* slab model of the monoclinic ZrO2 (111) surface (P21/c, free-standing, 6 cation layers), bare, doped with 2 Gd for Zr and 1 O vacancy per 49 Å² cell, dopants in the second cation layer: LDA on r2SCAN+rVV10 geometries (remark: the same calculation in r2SCAN+rVV10 missed its lab check) segregation energy relative to the film center (negative if favorable) -0.562 eV per Gd